First-principles data

* NbZrN2 (P4/mmm, no. 123): rev-vdW-DF2 average DOS within approximately ±0.2 eV of the Fermi level 0.453 states/eV per atom
* Bi2Pb2Ca (P-3m1, no. 164): r2SCAN meta-GGA average DOS within approximately ±0.2 eV of the Fermi level 0.283 states/eV per atom
* Nb2TaN3 (Immm, no. 71): r2SCAN+rVV10 average DOS within approximately ±0.2 eV of the Fermi level 0.445 states/eV per atom
* metallic silver (Fm-3m, no. 225): PBE+D2 average DOS within approximately ±0.2 eV of the Fermi level 0.272 states/eV per atom, mean carrier speed at the Fermi energy 13.98 10⁵ m/s, energy relative to the P63/mmc phase 1.01 meV/atom
* dihafnium nitride (P42/mnm, no. 136), -1.2% biaxial strain in the (110) plane: DFT (PBE) average DOS within approximately ±0.2 eV of the Fermi level 0.407 states/eV per atom
* FeCoNi (P3m1): DFT-LDA average DOS within approximately ±0.2 eV of the Fermi level 1.510 states/eV per atom, mean carrier speed at the Fermi energy 2.266 10⁵ m/s, spin polarization ratio near the Fermi energy -30.73 %, largest on-site spin moment 2.005 Bohr magnetons
* PdPr2O4 (I4/mmm, no. 139), on the lattice of Pr2CuO4: DFT (PBEsol) average DOS within approximately ±0.2 eV of the Fermi level 1.936 states/eV per atom, spin polarization ratio near the Fermi energy 95.27 %, largest on-site spin moment 1.696 Bohr magnetons
* AlMn3C (Pm-3m, no. 221): DFT (PBE) average DOS within approximately ±0.2 eV of the Fermi level 0.783 states/eV per atom, spin polarization ratio near the Fermi energy -41.07 %, largest on-site spin moment 1.237 Bohr magnetons [experimental value: ordered moment = 1.25 μB (perovskite type, for Mn)]
* MoTiSnSe6 (Cm, no. 8), on the lattice of SnTiMoS6: DFT (PBEsol) (remark: doubtful) average DOS within approximately ±0.2 eV of the Fermi level 0.434 states/eV per atom
* MoTa2C3 (P-3m1, no. 164): MS2 average DOS within approximately ±0.2 eV of the Fermi level 0.406 states/eV per atom
* CoAgSi2 (Pmn21), on the lattice of CoAgGe2: DFT (PBEsol) average DOS within approximately ±0.2 eV of the Fermi level 0.406 states/eV per atom
* SnCu3 (Pmmn, no. 59), at 3 GPa: DFT (PBE) average DOS within approximately ±0.2 eV of the Fermi level 0.275 states/eV per atom
* TiMoB2 (I41md, no. 109), on the lattice of MoMnB2: r2SCAN meta-GGA average DOS within approximately ±0.2 eV of the Fermi level 0.195 states/eV per atom
* NbTiSr2O6 (P4/mmm, no. 123): DFT (PBEsol) average DOS within approximately ±0.2 eV of the Fermi level 0.208 states/eV per atom
* gallium monoselenide (Fm-3m, no. 225): optB88-vdW average DOS within approximately ±0.2 eV of the Fermi level 0.459 states/eV per atom
* ordered Ga0.25Al0.75Sb (Pmm2, no. 25): r2SCAN meta-GGA average DOS within approximately ±0.2 eV of the Fermi level 0.512 states/eV per atom